DFT results

monoclinic La4RhIn in #15 by r²SCAN -> average DOS within approximately ±0.4 eV of the Fermi level 0.951 states/eV per atom
hexagonal ZrS2 (zirconium disulfide) in #186, selenium at the sulfur position (Se_{S}) (site 1 of 2), site fraction 1/16 by PET-OMat-S+D3(BJ) (machine-learned potential) -> ΔE_sub 0.50 eV
Y2TeSe in P63/mmc, neutral Te-on-Se antisite, 32-atom cell, from the pure elements by HSE (remark: doubtful: it includes the strain energy of another functional's geometry) -> formation enthalpy 1.06 eV
rhombohedral Sc3InS in #166, zinc at the indium position (Zn_{In}), site fraction 1/7 by GGA-PBEsol -> ΔE_sub 1.13 eV
orthorhombic Ca2BN2F(001) in #62, 9.9 Å slab by r2SCAN+D4 -> E_surf 0.96 J/m2
Ti5VRh6 in Immm, (001) surface, 12.1 Å film by r²SCAN -> E_surf 2.31 J/m2
Zn2SiO4 in R-3 by r2SCAN+rVV10 -> formation energy per atom -2.29 eV atom⁻¹; vs experimental value: formation enthalpy -1644 kJ/mol, or -2.434 eV/atom (willemite, 298 K)
monoclinic GaAl2P3 in #9 by HSE -> atomic volume 20.4 Å3/atom
Ir2Al8Ge in C2/m by GGA-PBEsol -> atomic volume 15.5 Å3/atom
trigonal CaLa2Te3(10-10) in #164, 3.9 Å slab by GGA-PBEsol -> average DOS within approximately ±0.2 eV of the Fermi level 1.196 states/eV per atom
tetragonal Ta2W(001) in #139, 14.6 Å slab by HSE (remark: doubtful: it includes the strain energy of another functional's geometry) -> E_surf 2.79 J/m2
monoclinic AgAuCuSn in #11 by r2SCAN+SOC (remark: doubtful: it includes the strain energy of another functional's geometry) -> formation energy per atom 0.02 eV atom⁻¹
MgPb2SSe2 in P3m1 by PET-OMat-S (machine-learned potential) -> bulk modulus 49 GPa
LiCd2GaSe4 in I-42m by r²SCAN -> stiffness matrix element C44 25.52 GPa, maximum zone-centre phonon frequency ω_max of the modelled cell 313.7 cm-1, Poisson's ratio νH in the Hill approximation 0.331, polycrystalline longitudinal sound velocity 3.701 km s⁻¹, polycrystalline shear wave velocity 1.860 km s⁻¹, θD from elastic constants 209.2 K
tetragonal Cu4ZrS4(001) in #121, 10.7 Å slab by MACE-MPA-0 (machine-learned potential) -> E_surf 0.30 J/m2
orthorhombic ZrTa2C(100) in #65, 4.8 Å slab by PBEsol+SOC -> workfunction 4.34 eV
MgZnSe2 in Cmmm by MGGAC -> hole eff. mass (directional harmonic avg.) 0.771 m_0
rhombohedral Ba6Ni5O15 in #155, cobalt at the nickel position (Co_{Ni}) (site 3 of 3), site fraction 1/5 by vdW-DF -> net magnetic moment of the simulation cell (spin only) 3 Bohr magnetons, largest local spin magnetic moment μ_spin 1.666 Bohr magnetons
monoclinic VMo2NbS8 in #8, neutral sulfur antisite on the molybdenum site (S_{Mo}) (site 1 of 2), 24-atom simulation cell by rVV10 -> average DOS within approximately ±0.4 eV of the Fermi level 0.495 states/eV per atom
tetragonal Ca2Mg3Y in #123, cadmium at the magnesium position (Cd_{Mg}) (14-fold site), site fraction 1/12 by GGA-PBEsol -> average DOS within approximately ±0.4 eV of the Fermi level 0.912 states/eV per atom
orthorhombic NbTi5Si6 in #71, aluminum at the silicon position (Al_{Si}) (site 1 of 3), site fraction 1/12 by optB88-vdW -> average DOS within approximately ±0.4 eV of the Fermi level 0.591 states/eV per atom
trigonal SrSnF6 in #149, antimony at the tin position (Sb_{Sn}), site fraction 1/6 by r²SCAN -> calculated largest energy gap near the Fermi level 4.355 eV, calculated highest occupied to lowest unoccupied eigenvalue gap 0.760 eV
SrRu2Ge2 in I4/mmm, (101) surface, 11.9 Å film by GGA-PBEsol -> average DOS within approximately ±0.2 eV of the Fermi level 0.606 states/eV per atom
trigonal BaLaZn2Si2 in #164, cadmium at the zinc position (Cd_{Zn}), site fraction 1/8 by vdW-DF2 (remark: doubtful: it includes the strain energy of another functional's geometry) -> ΔE_sub 0.54 eV